Computed values

When HfMnO4(010) [P2/c] (10.3 Å thick) is calculated with HISS (remark: not the ground state), the magnetic moment is 0.50 μB per atom. When CaIrFeGe2 [I-4m2] is calculated with DFT (PBEsol), the magnetic moment is 0.16 μB per atom. We ran r2SCAN+D3(BJ) on a sheet of VSn2S4Se2 [C2/m] (2 layers) and found that its magnetic moment is 0.11 μB per atom. When Y6MnSn2(10-10) [P-62m] (7.0 Å thick) is calculated with DFT (PBEsol), the magnetic moment is 0.04 μB per atom. When WFePt2(110) [P4/mmm] (3.8 Å thick) is calculated with r2SCAN meta-GGA, the magnetic moment is 0.91 μB per atom. When Mn2GaGe(110) [I4mm] (7.7 Å thick) is calculated with DFT (PBEsol) (remark: doubtful), the magnetic moment is 0.02 μB per atom. When a (010) slab of MgOsO4 (~13 Å slab cut parallel to {110} of the tetragonal parent structure, with Se occupying the outermost O sites) is calculated with HSE06 hybrid DFT, the magnetic moment is 0.15 μB per atom. We ran DFT (PBEsol) on Co5CuAl6(010) [Cmmm] (12.1 Å thick) and found that its magnetic moment is 0.00 μB per atom. We ran r2SCAN meta-GGA on RuCoCu2Al5(010) [Imm2] (6.2 Å thick) and found that its magnetic moment is 0.14 μB per atom. When a (100) slab of Fe2Pd8Ag (thickness t ≈ 13 Å (ordered-cell indices), Ru substitution at the outermost Fe sites) is calculated with DFT (PBEsol), the magnetic moment is 0.71 μB per atom. We ran r2SCAN meta-GGA on Fe4Pt4Ni(100) [I4/mmm] (4.0 Å thick) and found that its magnetic moment is 1.80 μB per atom. When Co3PdNi(11-20) [R3m] (5.1 Å thick) is calculated with HSE06 hybrid DFT (remark: doubtful: the run may have ended in a false, metastable or unconverged electronic or spin state), the magnetic moment is 1.49 μB per atom. We ran DFT-LDA on VSnSSe3 [Pm] and found that its magnetic moment is 0.13 μB per atom. When K2RuBr6 [C2/m] is calculated with vdW-DF, the magnetic moment is 0.22 μB per atom. We ran DFT (PBEsol) on Hf5Zr7Fe2Ni2 [C2] and found that its magnetic moment is 0.03 μB per atom. When Al2V2O7(001) [C2/c] (4.8 Å thick) is calculated with HISS, the magnetic moment is 0.18 μB per atom. We ran mBEEF on a sheet of CoO8Cl2 [R-3] (1 layer) and found that its magnetic moment is 0.27 μB per atom. When TaTi2O6(001) [P42/mnm] (13.4 Å thick) is calculated with r2SCAN meta-GGA, the magnetic moment is 0.11 μB per atom. When a (110) slab of LaPt (around 13 angstroms thick, outermost lanthanum swapped out for samarium) is calculated with DFT (PBEsol), the magnetic moment is 0.98 μB per atom. When HfNbNi2Si4 [P4mm] is calculated with r2SCAN meta-GGA (remark: doubtful), the magnetic moment is 0.16 μB per atom. We ran WC on FePt4Ni4(100) [I4/mmm] (7.8 Å thick) and found that its magnetic moment is 0.81 μB per atom. When Mn2Co3Al(010) [Cmmm] (11.9 Å thick) is calculated with DFT-LDA, the magnetic moment is 1.40 μB per atom. When a (101) slab of Fe3Pt2Pd (~10 Å thick ({301} of the parent tetragonal lattice)) is calculated with HSE06 hybrid DFT, the magnetic moment is 1.83 μB per atom. We ran r2SCAN+rVV10 on Co2PdAl3(110) [P4/mmm] (7.9 Å thick) and found that its magnetic moment is 0.24 μB per atom.